{"formula": "Na2PtF6", "sg": "Fm-3m", "xc": "PET-MAD-S 1.6 (machine-learned potential)", "Voigt–Reuss–Hill shear modulus [GPa]": 5.17, "Hill-averaged Young's modulus [GPa]": 14.71, "elastic stiffness constant C11 [GPa]": 53.29, "elastic stiffness constant C12 [GPa]": 20.46, "elastic stiffness constant C44 [GPa]": 1.75, "νH": 0.422}
{"formula": "Li-Pd-In compound Li2PdIn", "sg": "F-43m", "xc": "PET-OMAD-S (machine-learned potential)", "Voigt–Reuss–Hill shear modulus [GPa]": 18.63, "Hill-averaged Young's modulus [GPa]": 51.03, "elastic stiffness constant C11 [GPa]": 73.51, "elastic stiffness constant C12 [GPa]": 60.85, "elastic stiffness constant C44 [GPa]": 36.91, "νH": 0.369}
{"formula": "thallium bismuth fluoride (TlBiF4)", "sg": "R-3m", "xc": "PBEsol", "Voigt–Reuss–Hill shear modulus [GPa]": 20.20, "Hill-averaged Young's modulus [GPa]": 53.66, "νH": 0.328, "polycrystalline longitudinal sound velocity [km/s]": 3.257, "polycrystalline shear wave velocity [km/s]": 1.647}
{"formula": "rubidium chromium selenide (RbCrSe2)", "sg": "I-4m2", "xc": "SevenNet-0 (machine-learned potential)", "remark": "doubtful: it relaxed to a cell whose proportions differ from the given one's by over 8%", "Voigt–Reuss–Hill shear modulus [GPa]": 9.55, "Hill-averaged Young's modulus [GPa]": 24.85, "elastic stiffness constant C11 [GPa]": 41.39, "elastic stiffness constant C12 [GPa]": 5.30, "elastic stiffness constant C13 [GPa]": 15.42, "elastic stiffness constant C33 [GPa]": 32.17}
{"formula": "Al5As3P2", "sg": "I-4m2", "xc": "PET-OMat-S (machine-learned potential)", "Voigt–Reuss–Hill shear modulus [GPa]": 41.74, "Hill-averaged Young's modulus [GPa]": 105.1, "elastic stiffness constant C11 [GPa]": 136.4, "elastic stiffness constant C12 [GPa]": 28.26, "elastic stiffness constant C13 [GPa]": 53.70, "elastic stiffness constant C33 [GPa]": 111.0}
{"formula": "Al4AsP3", "sg": "Amm2", "xc": "PET-OMat-S (machine-learned potential)", "Voigt–Reuss–Hill shear modulus [GPa]": 44.90, "Hill-averaged Young's modulus [GPa]": 113.2, "νH": 0.261, "empirical-model Hv [GPa]": 6.780, "polycrystalline longitudinal sound velocity [km/s]": 7.219, "polycrystalline shear wave velocity [km/s]": 4.107}
{"formula": "Ti-Pt-Zn compound Ti3PtZn2", "sg": "P-3m1", "xc": "PET-OMat-S (machine-learned potential)", "Voigt–Reuss–Hill shear modulus [GPa]": 30.57, "Hill-averaged Young's modulus [GPa]": 84.79, "elastic stiffness constant C11 [GPa]": 197.3, "elastic stiffness constant C12 [GPa]": 102.2, "elastic stiffness constant C13 [GPa]": 76.40, "elastic stiffness constant C33 [GPa]": 218.7}
{"formula": "lanthanum scandium oxide (LaScO3)", "sg": "P21/m", "xc": "r²SCAN", "Voigt–Reuss–Hill shear modulus [GPa]": 47.63, "Hill-averaged Young's modulus [GPa]": 123.5, "νH": 0.297, "polycrystalline longitudinal sound velocity [km/s]": 5.837, "polycrystalline shear wave velocity [km/s]": 3.137}
{"formula": "zinc scandium oxide (Zn2Sc6O)", "sg": "Fm-3m", "xc": "MACE-MPA-0 (machine-learned potential)", "Voigt–Reuss–Hill shear modulus [GPa]": 39.35, "Hill-averaged Young's modulus [GPa]": 100.1, "elastic stiffness constant C11 [GPa]": 106.1, "elastic stiffness constant C12 [GPa]": 56.84, "elastic stiffness constant C44 [GPa]": 53.89, "νH": 0.272}
{"formula": "strontium nickel oxide (SrNi4O8)", "sg": "R-3m", "xc": "MACE-MPA-0 (machine-learned potential)", "remark": "doubtful: the cell is unstable against strain in DFT", "Voigt–Reuss–Hill shear modulus [GPa]": 54.92, "Hill-averaged Young's modulus [GPa]": 145.1, "elastic stiffness constant C11 [GPa]": 236.7, "elastic stiffness constant C12 [GPa]": 118.4, "elastic stiffness constant C13 [GPa]": 62.64, "elastic stiffness constant C33 [GPa]": 254.4}
{"formula": "LiTaN2", "sg": "I-42d", "xc": "PBEsol", "Voigt–Reuss–Hill shear modulus [GPa]": 43.11, "Hill-averaged Young's modulus [GPa]": 109.5, "elastic stiffness constant C11 [GPa]": 109.4, "elastic stiffness constant C12 [GPa]": 43.54, "elastic stiffness constant C13 [GPa]": 71.62}
{"formula": "Al3CuIrNiZr3", "sg": "P-6", "xc": "PET-OMat-S (machine-learned potential)", "Voigt–Reuss–Hill shear modulus [GPa]": 54.49, "Hill-averaged Young's modulus [GPa]": 143.5, "elastic stiffness constant C11 [GPa]": 202.2, "elastic stiffness constant C12 [GPa]": 69.87, "elastic stiffness constant C13 [GPa]": 120.0, "elastic stiffness constant C33 [GPa]": 152.2}
{"formula": "C2N2Se2Sr", "sg": "C2/c", "xc": "PET-OMat-S (machine-learned potential)", "Voigt–Reuss–Hill shear modulus [GPa]": 18.64, "Hill-averaged Young's modulus [GPa]": 44.47, "νH": 0.193, "polycrystalline longitudinal sound velocity [km/s]": 3.878, "polycrystalline shear wave velocity [km/s]": 2.392, "θD from elastic constants [K]": 281.8}
{"formula": "barium strontium carbide (BaSr3C8)", "sg": "C2", "xc": "PBEsol", "Voigt–Reuss–Hill shear modulus [GPa]": 11.62, "Hill-averaged Young's modulus [GPa]": 32.29, "maximum zone-centre vibrational frequency of the computational cell [1/cm]": 1873, "ΔE_mix vs. C2/c BaC2 and C2/c SrC2 [meV per atom]": 4.442, "νH": 0.390, "polycrystalline longitudinal sound velocity [km/s]": 4.292}
{"formula": "As2CdGeIn2Sb2", "sg": "Fmm2", "xc": "LDA", "Voigt–Reuss–Hill shear modulus [GPa]": 25.13, "Hill-averaged Young's modulus [GPa]": 65.27, "maximum zone-centre vibrational frequency of the computational cell [1/cm]": 234.2, "ΔE_mix vs. I-42m CdIn2GeAs4 and I-42m CdIn2GeSb4 [meV per atom]": 22.21, "νH": 0.299, "polycrystalline longitudinal sound velocity [km/s]": 3.883}
{"formula": "AlNO2Zn2", "sg": "Cmc21", "xc": "SevenNet-l3i5 (machine-learned potential)", "Voigt–Reuss–Hill shear modulus [GPa]": 57.81, "Hill-averaged Young's modulus [GPa]": 152.6, "νH": 0.320, "polycrystalline longitudinal sound velocity [km/s]": 6.753, "polycrystalline shear wave velocity [km/s]": 3.474, "θD from elastic constants [K]": 509.2}